compound	case	functional	remark	E<sub>rel</sub> (refs. bulk P42/mnm rutile and free H<sub>2</sub>O, 0 K) [meV per cation]	bulk transformation energy from rutile (P42/mnm) to the polymorph from which the slab was cut [meV per cation]
a free-standing (112) film of 6 cation layers cut from anatase (I41/amd) TiO2	with 2 H2O taken up on each face per 29 Å² cell	LDA on r2SCAN+rVV10 geometries	not checked against measurements; these methods wrongly put other TiO2 phases below rutile	-223.1	-35.8